Calculated properties

Within PBE0-D3(BJ)/SMD//B3LYP-D4, the aqueous cleavage of the Al-N bond of [Al(OH)3-NH2]⁻ (a cluster model of AlN in an alkali) by H3PO4 (3 further explicit waters, etchant at 1 mol/L, a path on which the metal first binds the new group) (remark: this method missed its lab check; the change with temperature is unreliable; the metal has fewer neighbors than in many solids, so may react far more easily than its film; the metal may hold too few waters; ωB97M-V's barriers on metals are below measured ones) is found to have a log10 of the Eyring rate per bond in s⁻¹ (80 °C, 1 mol/L of etchant) of 9.7 and a log10 of the Eyring rate per bond in s⁻¹ (160 °C, 1 mol/L of etchant) of 10.6. Within PBE0-D3(BJ)/SMD//B3LYP-D4, the aqueous cleavage of the Si-O bond of SiF3-OSi(CH3)3 (a cluster model of a silylated oxide or low-k film) by water (3 further explicit waters, in pure water, associative path) (remark: this method missed its lab check; the change with temperature is unreliable; a lower path may exist) is found to have a log10 of the Eyring rate per bond in s⁻¹ (80 °C, in pure water) of 0.4 and a log10 of the Eyring rate per bond in s⁻¹ (160 °C, in pure water) of 1.3. the aqueous InCl2(H2O)-NH2 + H3PO4 reaction (In–N cleavage, InN cluster model) (1 M etchant, 3 more waters treated explicitly, bond from the metal to the incoming group forms first) was studied in PBE0-D3(BJ)/SMD//B3LYP-D4 (remark: this method missed its lab check; the change with temperature is unreliable; the metal has fewer neighbors than in many solids, so may react far more easily than its film; the metal may hold too few waters; ωB97M-V's barriers on metals are below measured ones), where its log10 of the Eyring rate per bond in s⁻¹ (80 °C, 1 mol/L of etchant) equals 3.5 and its log10 of the Eyring rate per bond in s⁻¹ (160 °C, 1 mol/L of etchant) equals 5.2. Within PBE0-D3(BJ)/SMD//B3LYP-D4, the OH⁻-induced splitting of the Si–N bond of the water-solvated silicon nitride cluster Si(NHSiH3)2(NH2)-NHSiH3 (3 additional explicit water molecules, 1 M etchant, associative mechanism) (remark: this method missed its lab check; the change with temperature is unreliable; ωB97M-V's Si-N barriers are far below those from measured etch rates) is found to have a log10 of the Eyring rate per bond in s⁻¹ (80 °C, 1 mol/L of etchant) of 2.7. the aqueous cleavage of the Si-O bond of SiF3-OPO(OH)2 (a cluster model of phosphosilicate glass) by F⁻ (3 additional explicit water molecules, 1 M etchant, associative mechanism) was studied in LC-ωPBE-D3(BJ)/SMD//B3LYP-D4 (remark: this method missed its lab check; the change with temperature is unreliable), where its log10 of the Eyring rate per bond in s⁻¹ (80 °C, 1 mol/L of etchant) equals 7.3. the HF2⁻-induced splitting of the Si–N bond of the water-solvated silicon nitride cluster SiF3-NHSi(OH)3 (3 additional explicit water molecules, 1 M etchant, associative mechanism) was studied in r2SCAN-D4/SMD//B3LYP-D4 (remark: this method missed its lab check; the change with temperature is unreliable; ωB97M-V's Si-N barriers are far below those from measured etch rates), where its log10 of the Eyring rate per bond in s⁻¹ (80 °C, 1 mol/L of etchant) equals 9.3. Within PBE0-D3(BJ)/SMD//B3LYP-D4, the reaction in which HO2⁻ in water oxidizes the silicon–silicon bond of the Si model cluster SiH2F-SiH3 (stepwise oxidative pathway, 1 M etchant, 3 added explicit waters) (remark: this method missed its lab check; the change with temperature is unreliable) is found to have a log10 of the Eyring rate per bond in s⁻¹ (80 °C, 1 mol/L of etchant) of 8.5. H3O⁺-mediated hydrolysis of the Si–N bond of the SiO_xN_y model cluster Si(NHSiH3)(OSiH3)(OH)-NHSiH3 in water (3 additional explicit water molecules, 1 M etchant, associative mechanism) was studied in r2SCAN-D4/SMD//B3LYP-D4 (remark: this method missed its lab check; the change with temperature is unreliable; ωB97M-V's Si-N barriers are far below those from measured etch rates), where its log10 of the Eyring rate per bond in s⁻¹ (80 °C, 1 mol/L of etchant) equals 3.8 and its log10 of the Eyring rate per bond in s⁻¹ (160 °C, 1 mol/L of etchant) equals 3.7. Within PBE0-D3(BJ)/SMD//B3LYP-D4, Si-C bond breaking in the Si(OH)3-CH2SiH3 model cluster for SiC or SiCO (etchant: HF, solvent: water) (3 more waters included explicitly, 1 mol dm⁻³ etchant, proceeds dissociatively) (remark: this method missed its lab check; the change with temperature is unreliable) is found to have a log10 of the Eyring rate per bond in s⁻¹ (80 °C, 1 mol/L of etchant) of -10.7. the aqueous cleavage of the Ge-H bond of GeH(GeH3)2-H (a cluster model of germanium) by OH⁻ with N(CH3)4⁺ (1 M pre-complexed etchant, +3 explicit H2O, direct reaction, no adduct formed) was studied in LC-ωPBE-D3(BJ)/SMD//B3LYP-D4 (remark: this method missed its lab check; the change with temperature is unreliable; rough, as its top isn't a saddle; ωB97M-V's barriers for Ge and SiGe are far above those from measured etch rates), where its log10 of the Eyring rate per bond in s⁻¹ (80 °C, 1 mol/L of preassociated etchant) equals -5.6. Within r2SCAN-D4/SMD//B3LYP-D4, Si(SiH3)(OH)2-SiH3 + HF + AcOH (aqueous Si–Si cleavage, Si cluster model) (explicit solvation by 3 extra waters, 1 molar etchant in preassociated form, associative channel) (remark: this method missed its lab check; the change with temperature is unreliable) is found to have a log10 of the Eyring rate per bond in s⁻¹ (80 °C, 1 mol/L of preassociated etchant) of 2.1. Within ωB97M-V/C-PCM//B3LYP-D4, Si–Si bond breaking by F⁻ attack on Si(SiH3)2(OH)-SiH3 in water (cluster model for Si) (6 additional explicit water molecules, 1 M etchant, associative mechanism) (remark: this method missed its lab check; the change with temperature is unreliable; rough, as its top isn't a saddle) is found to have a log10 of the Eyring rate per bond in s⁻¹ (80 °C, 1 mol/L of etchant) of 2.9. F⁻ attack on Si(OH)3-H in water with cleavage of the Si–H bond (3 additional explicit water molecules, 1 M etchant, associative mechanism) was studied in ωB97M-V/C-PCM//B3LYP-D4 (remark: this method missed its lab check; the change with temperature is unreliable), where its log10 of the Eyring rate per bond in s⁻¹ (80 °C, 1 mol/L of etchant) equals 1.2. Within LC-ωPBE-D3(BJ)/SMD//B3LYP-D4, the aqueous oxidation of the Si-Ge bond of SiH2(GeH3)-GeH3 (a cluster model of SiGe) by H2O2 with F⁻ (3 further explicit waters, etchant at 1 mol/L, its parts already together, multistep oxidation) (remark: this method missed its lab check; the change with temperature is unreliable; ωB97M-V's barriers for Ge and SiGe are far above those from measured etch rates) is found to have a log10 of the Eyring rate per bond in s⁻¹ (80 °C, 1 mol/L of preassociated etchant) of -7.6. Within ωB97M-V/C-PCM//B3LYP-D4, Ge–Si bond scission in GeH2(SiH3)-SiH3, a molecular model of SiGe, via acidic hydrolysis with H3O⁺ in water (explicit solvation by 3 extra waters, 1 molar etchant, direct channel, not via an adduct) (remark: this method missed its lab check; the change with temperature is unreliable; ωB97M-V's barriers for Ge and SiGe are far above those from measured etch rates) is found to have a log10 of the Eyring rate per bond in s⁻¹ (80 °C, 1 mol/L of etchant) of -19.3 and a log10 of the Eyring rate per bond in s⁻¹ (160 °C, 1 mol/L of etchant) of -15.0. the hydrolysis of the Si-Si bond in Si(OH)3-SiH3 (a cluster model of silicon) in aqueous solution (1 further explicit water, in pure water, associative path) was studied in DLPNO-CCSD(T)/CBS//B3LYP-D4 plus ωB97M-V/SMD solvation (remark: this method missed its lab check; the change with temperature is unreliable), where its log10 of the Eyring rate per bond in s⁻¹ (80 °C, in pure water) equals -7.2 and its log10 of the Eyring rate per bond in s⁻¹ (160 °C, in pure water) equals -4.7.